Within r2SCAN+rVV10, Ta2Se3 (C2/m) is found to have a D(EF) with spin-orbit interaction of 0.16 per eV per atom.

Within r²SCAN, Mg2SbN (R-3m) is found to have a D(EF) with spin-orbit interaction of 0.10 per eV per atom.

Zn5Pt2Ba5 (C2/m) was studied in r²SCAN, where its D(EF) with spin-orbit interaction equals 0.67 per eV per atom.

Within r²SCAN, Ag5Pt5Sr2 (Pmmm) is found to have a D(EF) with spin-orbit interaction of 0.34 per eV per atom.

Within r²SCAN, BaMg3Ir (Pm-3m) is found to have a D(EF) with spin-orbit interaction of 0.53 per eV per atom.

Zn2Au2Ba3Sb4 (P-3m1) was studied in r2SCAN+rVV10, where its D(EF) with spin-orbit interaction equals 0.04 per eV per atom.

Pt9PdMg2 (P4/mmm) was studied in r²SCAN, where its D(EF) with spin-orbit interaction equals 0.85 per eV per atom.

SnPdNb2 (P4/mmm) was studied in r²SCAN, where its D(EF) with spin-orbit interaction equals 0.84 per eV per atom.

Within r²SCAN, ZrIr (Pm-3m) is found to have a D(EF) with spin-orbit interaction of 0.91 per eV per atom and an atomization energy per atom with SOC of 6.82 eV atom⁻¹.

Within r²SCAN, Pt4Pd2Mg2B (I4/mmm) is found to have a D(EF) with spin-orbit interaction of 0.38 per eV per atom.

Within r²SCAN, ZnIr3La2As4 (P-4m2) is found to have a D(EF) with spin-orbit interaction of 0.38 per eV per atom.

Within r2SCAN+rVV10, CaScBi2 (R-3m) is found to have a D(EF) with spin-orbit interaction of 0.47 per eV per atom.

Within r²SCAN, Ir6Zr2B (P4/mmm) is found to have a D(EF) with spin-orbit interaction of 0.38 per eV per atom and an atomization energy per atom with SOC of 6.96 eV atom⁻¹.

OsAlNa2O6 (Fm-3m) was studied in r²SCAN, where its D(EF) with spin-orbit interaction equals 0.35 per eV per atom and its atomization energy per atom with SOC equals 4.96 eV atom⁻¹.

Ba12Pd6Au (Im-3) was studied in r²SCAN, where its D(EF) with spin-orbit interaction equals 0.49 per eV per atom.

HfRhAl (Pnma) was studied in r²SCAN, where its D(EF) with spin-orbit interaction equals 0.36 per eV per atom and its atomization energy per atom with SOC equals 5.82 eV atom⁻¹.

Within r2SCAN+U, Ni2Fe3SnP6O24 (R3) is found to have a D(EF) with spin-orbit interaction of 0.27 per eV per atom.

Zn4AuPd (C2/m) was studied in r²SCAN, where its D(EF) with spin-orbit interaction equals 0.36 per eV per atom.

Within r²SCAN, Ir6FeCr (P-6m2) is found to have a D(EF) with spin-orbit interaction of 0.80 per eV per atom and an atomization energy per atom with SOC of 5.94 eV atom⁻¹.

Within r2SCAN+rVV10, CrGeTe6 (C2/m) is found to have a D(EF) with spin-orbit interaction of 0.32 per eV per atom.

SrPdBi (Pnma) was studied in r2SCAN+rVV10, where its D(EF) with spin-orbit interaction equals 0.56 per eV per atom.

IrTi (Amm2) was studied in r²SCAN, where its D(EF) with spin-orbit interaction equals 0.83 per eV per atom and its atomization energy per atom with SOC equals 6.44 eV atom⁻¹.

gold(I) phosphide (Au3P) (Pmmn) was studied in r²SCAN, where its D(EF) with spin-orbit interaction equals 0.28 per eV per atom.

Ca2AuZn2 (C2/m) was studied in r²SCAN, where its D(EF) with spin-orbit interaction equals 0.53 per eV per atom.

Within r²SCAN, Zn2PtRh (Fm-3m) is found to have a D(EF) with spin-orbit interaction of 0.30 per eV per atom and an atomization energy per atom with SOC of 3.90 eV atom⁻¹.

Within r²SCAN, AuZr2Hf (P4/mmm) is found to have a D(EF) with spin-orbit interaction of 0.68 per eV per atom.

Within r²SCAN, Y3IrPd2In3 (P-62m) is found to have a D(EF) with spin-orbit interaction of 0.72 per eV per atom.

Sn3InBa2 (Fmmm) was studied in r²SCAN, where its D(EF) with spin-orbit interaction equals 0.59 per eV per atom.

Cu4AuZn (P21/m) was studied in r²SCAN, where its D(EF) with spin-orbit interaction equals 0.27 per eV per atom.

Within r²SCAN, Sn4Au3NiLa2 (P-4m2) is found to have a D(EF) with spin-orbit interaction of 0.50 per eV per atom.

Within r²SCAN, Sn2In8Mg (C2/m) is found to have a D(EF) with spin-orbit interaction of 0.37 per eV per atom.

Within r²SCAN, Zn3Au6Ca (P1) is found to have a D(EF) with spin-orbit interaction of 0.35 per eV per atom.